RPBE run on manganese impurity at the CSL Σ5 (210)[001] symmetric tilt boundary in fcc rhodium, A = 0.81 nm² per solute (remark: the same calculation in r2SCAN missed its lab check) finished: ΔE_seg for the most stable segregation site, bulk Rh substitutional reference (negative = attractive) = 0.00 eV